Simulation summary

According to HSE06 hybrid DFT, a substitutional carbon impurity at the oxygen site next to an oxygen vacancy in monoclinic HfO2 (space group P2_1/c) (most favourable atomic arrangement for each defect charge) (remark: the supercell may bias an open shell's anisotropy; not checked against measurements) has a formation energy relative to the unstrained crystal at -1.5% hydrostatic volume strain, charge -1, Fermi energy at the valence band edge of 109 meV, a formation energy relative to the unstrained crystal at +1.5% hydrostatic volume strain, charge -1, Fermi energy at the valence band edge of -80 meV, a strain-induced shift in formation energy under -2% in-plane biaxial strain on (001), q = -1, EF = E_VBM of 168 meV, a strain-induced shift in formation energy under +2% in-plane biaxial strain on (001), q = -1, EF = E_VBM of -161 meV, a ΔEf (q = -1, EF = E_VBM) at -1% strain under uniaxial stress along [100] of 70 meV and a ΔEf (q = -1, EF = E_VBM) at +1% strain under uniaxial stress along [100] of -67 meV.

According to scalar-relativistic CCSD(T), an isolated system of one neutral bromine atom and one neutral lanthanum atom (lowest-energy electronic solution found, vs. two non-interacting atoms) (remark: not checked against measurements) has a pair potential V(r) at r = 0.4 Å of 5305.7 eV, a pair potential V(r) at r = 0.45 Å of 3760.4 eV, a pair potential V(r) at r = 0.5 Å of 2763.5 eV, a pair potential V(r) at r = 0.7 Å of 954.5 eV, a pair potential V(r) at r = 0.8 Å of 576.7 eV and a pair potential V(r) at r = 0.9 Å of 366.7 eV.

According to detailed balance with unit sticking on optB88-vdW//rev-vdW-DF2, Cl(ads) on CoAl(110), Al/Co-terminated (remark: the same calculation in rev-vdW-DF2 missed its lab check on binding energies) has a log10 of the rate constant for desorption in s⁻¹ at 200 °C of -25.0, a log10 of the rate constant for desorption in s⁻¹ at 300 °C of -18.1 and a log10 of the rate constant for desorption in s⁻¹ at 400 °C of -13.3.

According to r2SCAN meta-GGA, Pca2₁ ZrO2 with 6.25% Ce on the cation sites ((001) thin film under -2% epitaxial strain, equal biaxial, one Zr30Ce2O64 SQS supercell, single-domain, Cartesian 1 along the longest lattice vector of the polar cell, 3 along +P with fluorite as the zero of polarization) (remark: not checked against measurements) has a stiffness matrix element C11 of 418 GPa, a stiffness matrix element C22 of 389 GPa, a stiffness matrix element C33 of 404 GPa, a stiffness matrix element C23 of 149 GPa, a stiffness matrix element C13 of 134 GPa and a stiffness matrix element C12 of 187 GPa.

At the rev-vdW-DF2 level, SiI3CH2CHCH2 adsorbed on the Co/Si-terminated CoSi(100) surface shows an adsorption-induced change in zero-point energy of 0.01 eV, a net adsorbate charge (Bader partitioning of the electron density) of -0.13 e, a work function change upon adsorption at one adsorbate per 1.17 nm² of -0.69 eV and a maximum harmonic vibrational wavenumber of the adsorbate of 3068 cm-1.

According to r2SCAN meta-GGA, Ga5 Lu3 Ni1 (space group P-62m) (r2SCAN-relaxed structure) has an average carrier speed at the Fermi level of 5.29 ×10⁵ m/s.

According to PBEsol on HSE06 geometries, a substitutional silver impurity next to a hydrogen interstitial defect in diamond cubic Si (charge -1, spin 1/2, about Cs symmetry, nucleus: H with 1 Si at 1.55 Å and 1 Ag at 1.76 Å, part of the defect, 2.92 Å from the atom with the most spin) (remark: not fully relaxed) has a ¹H isotropic hyperfine coupling constant of -1.59 MHz, a T(¹H) (A∥ = A_iso + 2T) of -1.17 MHz and a Voronoi spin population of the atom of 0.020 electrons.

At the scalar-relativistic r2SCAN level, an isolated pair of neutral Mg and W atoms (lowest electronic state found, head-on collision, by centre-of-mass energy) (remark: not checked against measurements) shows a turning-point distance for a collision energy of 300 eV of 0.764 Å, a turning-point distance for a collision energy of 1000 eV of 0.540 Å and a turning-point distance for a collision energy of 3000 eV of 0.3733 Å.

At the HSE06 on r2SCAN geometries level, the (0001) I2 intrinsic stacking fault in In1 N1 (space group P6_3mc) (image separation of 52 Å) shows a computed bandgap narrowing of 0.078 eV, a valence band edge shift with respect to the perfect crystal of 0.046 eV, a conduction band offset relative to the perfect crystal (positive upward) of -0.032 eV and a computed energy gap Eg of the pristine crystal (no fault) of 0.679 eV.

According to ωB97X-D3(BJ), the gas-phase Pt(CH2CHCH2)2 + SiH4 silylation product complex before separation into Pt(CH2CHCH2)(SiH3) and CH3CHCH2 (multiplicity = 1) has a ΔS(298 K, 1 bar) relative to separated reactants of -125.5 J/(mol K), a C–Si bond length for the shorter additional bond between the two reactants of 2.93 Å, a Mayer bond order of the shorter additional C-Si bond between the two reactants of 0.17, a C···Si separation in the longer of the additional bonds joining the reactants of 2.96 Å, a MBO(C–Si) for the longer additional inter-reactant bond of 0.13 and a net Hirshfeld charge on the first reactant moiety of 0.14 e.

According to HSE06-D3//r2SCAN+rVV10, ZrCp(NMe2)3 adsorbed on bare rutile TiO2(110) (0.87 intact molecules per nm²) (remark: not checked against measurements; depends on the slab's thickness; at best metastable, as a reacted form is lower in r2SCAN+rVV10) has an adsorption energy E_ads (negative = exothermic) of -1.74 eV.

According to HSE06 ΔSCF on r2SCAN+rVV10 geometries, an S atom (in CH3O3S; bonded to 3 O and C) of the adsorbed product of the step OH* + MeSO3H → O3SMe* + H2O on hydroxylated (0001) surface of wurtzite ZnO with 5.6 bridging OH groups per nm² (areal coverage of 0.92 per square nanometer) (remark: not checked against measurements; the slab has an unscreened polarization field; the product may have lower forms) has a S 2p3/2 binding energy shift with respect to S bound to 3 O and one C in gaseous methanesulfonic acid of -2.35 eV.

According to HSE06 on r2SCAN geometries, an In atom (bonded to 6 O; 3.78 Å from the defect) at interstitial H (charge -1; as H on metal; nearest metals In at 1.8 Å, Ga at 1.9 Å, Ga at 2.5 Å, Ga at 2.8 Å and In at 3.8 Å) in amorphous InGaZnO4 (cooled at 3 K/ps) (remark: such values missed their lab check, which had only other elements; a learned potential made the glass; usually not the lowest form at this charge; includes a lasting rearrangement of the glass) has a ¹¹⁵In NMR quadrupolar coupling parameter C_Q of -98 MHz.

According to r2SCAN meta-GGA, an O atom (neighbours Ga at 1.92 Å (which has 6 O), Zn at 1.95 Å (4 O), In at 2.04 Å (6 O); 3.36 Å from the defect) at an O vacancy holding two H (charge 0; as two H on metals; the missing O was bonded to 3 In and 1 Zn; nearest metals In at 2.1 Å, In at 2.1 Å, In at 2.1 Å, In at 3.3 Å and In at 3.8 Å) in amorphous In-Ga-Zn oxide (In:Ga:Zn = 4:1:1) (remark: such values missed their lab check; a learned potential made the glass; includes a lasting rearrangement of the glass; the sign means little, as η is near 1) has a ¹⁷O quadrupole coupling constant (C_Q) of 4.38 MHz and an electric field gradient asymmetry parameter of 0.93.

At the r2SCAN with semicore states level, an O atom (bonded to 2 In and 2 Zn at 1.97 to 2.36 Å) in amorphous In-Ga-Zn oxide (In:Ga:Zn = 2:1:3) (defect-free, quenched sample 1) (remark: such values missed their lab check; a learned potential made the glass) shows a ¹⁷O quadrupole coupling constant (C_Q) of 2.59 MHz.

According to r2SCAN-D4//ωB97X-D3(BJ), the gas-phase dissociative ionization e⁻ + Ir(EtCp)(cod) → Ir(EtCp) + cod⁺ + 2 e⁻ (cod: 1,5-cyclooctadiene) (remark: not checked against measurements) has a thermodynamic energy threshold E_thr at 0 K of 13.51 eV.